Computed values

Compound	Case	Functional	Remark	Result
clean AlN(10-10) surface	ordered monolayer of the alcohol C12H26O (R-OH → RO* + H*, R = dodecyl, H* on a surface anion), 4.32 molecules/nm², 2 per cell	optB88-vdW on rev-vdW-DF2 geometries	not checked against measurements	monolayer formation energy per molecule from the uncoated substrate and the vapor (negative values favorable) -4.56 eV
bare Ir(111) substrate	ordered monolayer of the amine C10H6F17N (R-NH2 → RNH2*, R = 1H,1H,2H,2H-perfluorodecyl), 2.62 molecules/nm², 1 per cell	r2SCAN+rVV10 on rev-vdW-DF2 geometries	not checked against measurements; a thicker slab probably binds a little more strongly	monolayer formation energy per molecule from the uncoated substrate and the vapor (negative values favorable) -2.35 eV
4H-SiC(0001), with one OH on each top Si atom	ordered monolayer of the aminosilane C16H21NSi (O-H* + R-SiMe2(NMe2) → O-SiMe2R* + HNMe2, R = biphenyl-4-yl), 3.05 molecules per nm², 2 per cell	r2SCAN+rVV10 on rev-vdW-DF2 geometries	not checked against measurements; on the hexagonally stacked one of this polytype's two terraces	monolayer formation energy per molecule from the uncoated substrate and the vapor (negative values favorable) -0.43 eV
bare Re(0001) substrate	ordered monolayer of the carboxylic acid C11H5F17O2 (R-COOH → RCOO* + ½ H2, R = 1H,1H,2H,2H-perfluorodecyl), 3.05 molecules/nm², 1 per cell	BEEF-vdW on rev-vdW-DF2 geometries	not checked against measurements	monolayer formation energy per molecule from the uncoated substrate and the vapor (negative values favorable) -1.87 eV; surface work function prior to functionalisation 5.23 eV
clean rutile TiO2(110) slab	ordered monolayer of the thiol C11H25NS (R-SH → RS* + H*, R = 11-aminoundecyl, H* on a surface anion), 2.61 molecules/nm², 1 per cell	BEEF-vdW on rev-vdW-DF2 geometries	not checked against measurements; sensitive to the slab's thickness	monolayer formation energy per molecule from the uncoated substrate and the vapor (negative values favorable) -1.15 eV
clean rutile SnO2(110) slab	ordered monolayer of the carboxylic acid C7H5F9O2 (R-COOH → RCOO* + H*, R = 1H,1H,2H,2H-perfluorohexyl, H* on a surface anion), 3.11 molecules/nm², 2 per cell	rev-vdW-DF2	not checked against measurements; sensitive to the slab's thickness	monolayer formation energy per molecule from the uncoated substrate and the vapor (negative values favorable) -2.69 eV; energy change per unit area on reaction of the gas with the uncoated surface (negative if energy is released) -8.4 eV/nm²
α-quartz SiO2(10-10) with 7.6 vicinal silanols per nm²	ordered monolayer of the silanetriol C10H7F17O3Si (O-H* + R-Si(OH)3 → O-Si(OH)2R* + H2O, R = 1H,1H,2H,2H-perfluorodecyl), 3.82 molecules/nm², 1 per cell	r2SCAN+rVV10 on rev-vdW-DF2 geometries	not checked against measurements; the silanes aren't cross-linked	monolayer formation energy per molecule from the uncoated substrate and the vapor (negative values favorable) -1.35 eV
hydroxylated α-Al2O3(1-102) surface, 4.1 terminal OH groups and 4.1 bridging OH groups per nm²	ordered monolayer of the aminosilane C14H16F17NSi (O-H* + R-SiMe2(NMe2) → O-SiMe2R* + HNMe2, R = 1H,1H,2H,2H-perfluorodecyl), 2.74 molecules/nm², 2 per cell	optB88-vdW on rev-vdW-DF2 geometries	not checked against measurements	monolayer formation energy per molecule from the uncoated substrate and the vapor (negative values favorable) -1.96 eV
clean MgO(100) surface	ordered monolayer of the phosphonic acid C6H7O3P (R-PO(OH)2 → RPO3H* + H*, R = phenyl, H* on a surface anion), 3.79 molecules/nm², 2 per cell	optB88-vdW on rev-vdW-DF2 geometries	not checked against measurements; protons moved, so the layer isn't quite the equation's product; the molecules pull a cation off the surface, and may etch it	monolayer formation energy per molecule from the uncoated substrate and the vapor (negative values favorable) -3.13 eV
bare CoSi2(111), ending in a Si-Co-Si trilayer	ordered monolayer of the amine C8H19N (R-NH2 → RNH2*, R = octyl), 5.47 molecules/nm², 2 per cell	rev-vdW-DF2	not checked against measurements; not every molecule is bonded to the surface	monolayer formation energy per molecule from the uncoated substrate and the vapor (negative values favorable) -0.90 eV; energy change per unit area on reaction of the gas with the uncoated surface (negative if energy is released) -4.9 eV/nm²
adsorbate-free hexagonal-phase La2O3(0001)	ordered monolayer of the phosphonic acid C10H6F17O3P (R-PO(OH)2 → RPO3H* + H*, R = 1H,1H,2H,2H-perfluorodecyl, H* on a surface anion), 3.74 molecules/nm², 2 per cell	r2SCAN+rVV10 on rev-vdW-DF2 geometries	not checked against measurements; protons moved, so the layer isn't quite the equation's product; includes a rearrangement of the surface	monolayer formation energy per molecule from the uncoated substrate and the vapor (negative values favorable) -4.62 eV
bare Pt(111) substrate	ordered monolayer of the carboxylic acid C12H24O2 (R-COOH → RCOO* + ½ H2, R = undecyl), 3.75 molecules/nm², 1 per cell	r2SCAN+rVV10 on rev-vdW-DF2 geometries	not checked against measurements	monolayer formation energy per molecule from the uncoated substrate and the vapor (negative values favorable) -1.22 eV; surface work function prior to functionalisation 5.84 eV
Si(111), with one OH on each top Si atom	ordered monolayer of the silanetriol C10H7F17O3Si (O-H* + R-Si(OH)3 → O-Si(OH)2R* + H2O, R = 1H,1H,2H,2H-perfluorodecyl), 2.61 molecules/nm², 1 per cell	rev-vdW-DF2	not checked against measurements; the silanes aren't cross-linked	monolayer formation energy per molecule from the uncoated substrate and the vapor (negative values favorable) -1.65 eV; energy change per unit area on reaction of the gas with the uncoated surface (negative if energy is released) -4.3 eV/nm²
clean NiAl(110) surface	ordered monolayer of the phosphonic acid C4H11O3P (R-PO(OH)2 → RPO3* + H2, R = butyl), 4.33 molecules/nm², 1 per cell	rev-vdW-DF2	not checked against measurements	monolayer formation energy per molecule from the uncoated substrate and the vapor (negative values favorable) -2.43 eV; energy change per unit area on reaction of the gas with the uncoated surface (negative if energy is released) -10.5 eV/nm²; surface work function prior to functionalisation 4.97 eV
bare Ag(111) substrate	ordered monolayer of the phosphonic acid C11H25O4P (R-PO(OH)2 → RPO3H* + ½ H2, R = 11-hydroxyundecyl), 3.97 molecules/nm², 2 per cell	BEEF-vdW on rev-vdW-DF2 geometries	not checked against measurements	monolayer formation energy per molecule from the uncoated substrate and the vapor (negative values favorable) -1.48 eV; surface work function prior to functionalisation 4.67 eV
clean β-Ga2O3(010)	ordered monolayer of the alcohol C4H10O (R-OH → RO* + H*, R = butyl, H* on a surface anion), 1.46 molecules/nm², 1 per cell	BEEF-vdW on rev-vdW-DF2 geometries	not checked against measurements; the uncoated surface has a lower, rebuilt form; includes a rearrangement of the surface	monolayer formation energy per molecule from the uncoated substrate and the vapor (negative values favorable) -2.58 eV
bare Au(111) substrate	ordered monolayer of the carboxylic acid C12H24O3 (R-COOH → RCOO* + ½ H2, R = 11-hydroxyundecyl), 5.49 molecules/nm², 2 per cell	BEEF-vdW on rev-vdW-DF2 geometries	not checked against measurements; without the herringbone reconstruction	monolayer formation energy per molecule from the uncoated substrate and the vapor (negative values favorable) -0.01 eV; surface work function prior to functionalisation 5.37 eV
clean GaN(10-10) surface	ordered monolayer of the phosphonic acid C7H9O3P (R-PO(OH)2 → RPO3H* + H*, R = benzyl, H* on a surface anion), 2.43 molecules/nm², 2 per cell	rev-vdW-DF2	not checked against measurements; protons moved, so the layer isn't quite the equation's product	monolayer formation energy per molecule from the uncoated substrate and the vapor (negative values favorable) -5.69 eV; energy change per unit area on reaction of the gas with the uncoated surface (negative if energy is released) -13.8 eV/nm²
bare Al(111) substrate	ordered monolayer of the phosphonic acid C4H11O3P (R-PO(OH)2 → RPO3H* + ½ H2, R = butyl), 3.63 molecules/nm², 1 per cell	BEEF-vdW on rev-vdW-DF2 geometries	not checked against measurements; a thicker slab binds a little more weakly	monolayer formation energy per molecule from the uncoated substrate and the vapor (negative values favorable) -2.44 eV
bare Nb(110)	ordered monolayer of the phosphonic acid C12H27O3P (R-PO(OH)2 → RPO3H* + ½ H2, R = dodecyl), 3.72 molecules per nm², 2 per cell	rev-vdW-DF2	not checked against measurements	monolayer formation energy per molecule from the uncoated substrate and the vapor (negative values favorable) -4.05 eV; energy change per unit area on reaction of the gas with the uncoated surface (negative if energy is released) -15.1 eV/nm²; surface work function prior to functionalisation 4.70 eV
bare tetragonal SrTiO3(001), SrO-ended	ordered monolayer of the amine C4H11N (R-NH2 → RNH2*, R = butyl), 4.95 molecules/nm², 3 per cell	r2SCAN+rVV10 on rev-vdW-DF2 geometries	not checked against measurements	monolayer formation energy per molecule from the uncoated substrate and the vapor (negative values favorable) -1.07 eV
bare Rh(111) substrate	ordered monolayer of the carboxylic acid C7HF5O2 (R-COOH → RCOO* + ½ H2, R = pentafluorophenyl), 4.02 molecules/nm², 2 per cell	r2SCAN+rVV10 on rev-vdW-DF2 geometries	not checked against measurements	monolayer formation energy per molecule from the uncoated substrate and the vapor (negative values favorable) -1.70 eV; surface work function prior to functionalisation 5.25 eV
bare Ru(0001)	ordered monolayer of the carboxylic acid C19H38O2 (R-COOH → RCOO* + ½ H2, R = octadecyl), 3.97 molecules per nm², 1 per cell	r2SCAN+rVV10 on rev-vdW-DF2 geometries	not checked against measurements	monolayer formation energy per molecule from the uncoated substrate and the vapor (negative values favorable) -2.93 eV; surface work function prior to functionalisation 5.17 eV
bare monoclinic HfO2(001)	ordered monolayer of the carboxylic acid C7HF5O2 (R-COOH → RCOO* + H*, R = pentafluorophenyl, H* on a surface anion), 3.79 molecules per nm², 2 per cell	optB88-vdW on rev-vdW-DF2 geometries	not checked against measurements; the surface may rebuild to a lower form; includes a rearrangement of the surface	monolayer formation energy per molecule from the uncoated substrate and the vapor (negative values favorable) -3.13 eV